1. Mo Σ3(112) CSL boundary with C solute in interstitial void no. 1 (2-fold simulation cell): r2SCAN meta-GGA segregation energy per defect -1.56 eV, excess volume 0.327 Å, specific resistance 0.785 fΩ m²
2. Σ7(0001) Ru twist boundary co-doped with O (interstitial site 1) and S (spacious substitutional site): r²SCAN (VASP, on a learned potential's structure, cutoff ev: 450, mesh ang: 32, semicore: True) segregation energy per defect -1.66 eV, boundary energy 0.0300 J/m²
3. S-doped Ru (11-21) GB (interstitial site 1): r²SCAN (our DFT code, on a learned potential's structure, coarse mesh) segregation energy per defect -0.93 eV, boundary energy 0.3 J/m²
4. a Σ27(115) grain boundary in Cu with O in hole 1: r²SCAN (our DFT code, on a learned potential's structure, mesh ang: 32) segregation energy per defect -0.91 eV, boundary energy -0.0800 J/m²
5. Σ7(123) grain boundary of Rh with one O atom added in cavity no. 2: r2SCAN meta-GGA segregation energy per defect -0.94 eV, boundary energy 0.81 J/m², excess volume 0.552 Å, specific resistance 0.481 fΩ m²
6. Σ11(113) GB in Cu with interstitial S (site 2) and substitutional O (compressed site) in a 2× supercell: r2SCAN meta-GGA segregation energy per defect -0.32 eV, boundary energy -0.13 J/m², excess volume 1.31 Å, specific resistance 1.586 fΩ m²
7. S-doped Cu Σ5(310) GB (interstitial site 1): r²SCAN (VASP, on a learned potential's structure, cutoff ev: 450, mesh ang: 32) segregation energy per defect -0.73 eV, boundary energy 0.39 J/m²
8. Σ11(332) Mo GB with S inserted interstitially at position 2: HSE06 (our DFT code, on a learned potential's structure, mesh ang: 32) segregation energy per defect -2.83 eV
9. N-doped Ru (10-11) grain boundary (dopant at interstitial position 3, cell enlarged 2-fold): r²SCAN (VASP, on a learned potential's structure, cutoff ev: 450, mesh ang: 32, semicore: True) segregation energy per defect -0.6 eV, boundary energy 0.23 J/m²
10. a Σ5(210) grain boundary in Cu with C in hole 2 and S for its roomy atom: r2SCAN meta-GGA segregation energy per defect -0.38 eV, boundary energy 0.16 J/m², excess volume 2.06 Å, specific resistance 0.865 fΩ m²
11. Σ17(530) molybdenum grain boundary with sulfur and oxygen co-segregated to interstitial positions 1 and 3, respectively: r2SCAN meta-GGA segregation energy per defect -2.38 eV, boundary energy -0.56 J/m², excess volume 0.703 Å, specific resistance 1.255 fΩ m²
12. a Σ5(210) grain boundary in Mo with its roomy atom taken out and its tight atom taken out: r2SCAN meta-GGA segregation energy per defect -2.32 eV, boundary energy 3.27 J/m², excess volume 0.310 Å
13. a Σ11(113) grain boundary in Cu with its tight atom taken out, in a 2-fold cell: r²SCAN (our DFT code, on a learned potential's structure, mesh ang: 32) segregation energy per defect -0.0220 eV, boundary energy 1.226 J/m²
14. P-doped Ru (10-11) GB (interstitial site 1): r2SCAN meta-GGA segregation energy per defect -0.64 eV, boundary energy -0.21 J/m², excess volume 1.04 Å
15. Σ11(113) rhodium boundary with its compressed lattice site occupied by B solute: r2SCAN meta-GGA segregation energy per defect -0.39 eV, boundary energy -0.0200 J/m², excess volume 0.659 Å
16. W Σ3(112) grain boundary with Si substituted at the loose site: HSE06 (our DFT code, on a learned potential's structure, mesh ang: 24) segregation energy per defect -0.31 eV
17. a (11-24) grain boundary in Ru with O in hole 2: PET-MAD (a learned potential) segregation energy per defect -1.04 eV, excess volume 0.504 Å
18. Σ11(113) Co GB with H inserted interstitially at position 1: r2SCAN meta-GGA segregation energy per defect -0.1 eV, boundary energy 0.4 J/m², excess volume 0.153 Å, specific resistance 0.49 fΩ m²
19. Σ11(113) grain boundary in Ir with substitutional S at the loose site: r2SCAN meta-GGA segregation energy per defect -1.29 eV, boundary energy -1.08 J/m², excess volume 1.30 Å
20. a Σ3(111) grain boundary in Mo with O in hole 1: PET-MAD (a learned potential) segregation energy per defect -2.36 eV, excess volume 0.385 Å
21. Σ11(113) Rh GB with S inserted interstitially at position 1: r2SCAN meta-GGA segregation energy per defect -0.78 eV, excess volume 1.14 Å
22. a Σ3(112) grain boundary in Ir with P in hole 2 and C in hole 3: LDA (VASP, on a learned potential's structure, mesh ang: 32) segregation energy per defect -1.41 eV
23. Σ11(113) Ir GB with H inserted interstitially at position 1: r2SCAN meta-GGA segregation energy per defect -0.42 eV, boundary energy 0.0500 J/m², excess volume 0.268 Å, specific resistance 0.329 fΩ m²
24. Σ9(221) Co with C_i at both GB sites 1 and 3: r²SCAN (our DFT code, mesh ang: 32) segregation energy per defect -0.53 eV, boundary energy 0.4 J/m²